Compound & Symmetry & Functional & Remark & Result \\
\hline
GaSnS$_{2}$ & I4/mcm & r²SCAN & has imaginary modes & frequency of the most unstable phonon mode -67 cm-1; ω$_{max}$ 373 cm-1 \\
TlY(SO4)2 & P-3m1 & r²SCAN & has imaginary modes & frequency of the most unstable phonon mode -57 cm-1; ω$_{max}$ 1282 cm-1 \\
CaLaIrO$_{6}$ & P$\bar{3}$1c & r²SCAN & has imaginary modes & frequency of the most unstable phonon mode -35 cm-1 \\
TiNiGa & P-62m & r²SCAN & has imaginary modes & frequency of the most unstable phonon mode -44 cm-1; ω$_{max}$ 310 cm-1 \\
Ba$_{3}$CaSn$_{2}$O$_{6}$ & P$\bar{3}$m1 & r²SCAN & has imaginary modes & frequency of the most unstable phonon mode -105 cm-1; ω$_{max}$ 682 cm-1 \\
K$_{3}$SbO$_{4}$ & P2/c & r²SCAN & has imaginary modes & frequency of the most unstable phonon mode -44 cm-1; ω$_{max}$ 639 cm-1; highest zone-center longitudinal optical phonon frequency 639 cm-1 \\
ZnCoSnF$_{6}$ & P312 & r²SCAN+U & has imaginary modes & frequency of the most unstable phonon mode -29 cm-1; ω$_{max}$ 446 cm-1; highest zone-center longitudinal optical phonon frequency 446 cm-1 \\
CuAs$_{2}$O$_{6}$ & C2/c & r²SCAN & has imaginary modes & frequency of the most unstable phonon mode -48 cm-1; ω$_{max}$ 982 cm-1; highest zone-center longitudinal optical phonon frequency 982 cm-1 \\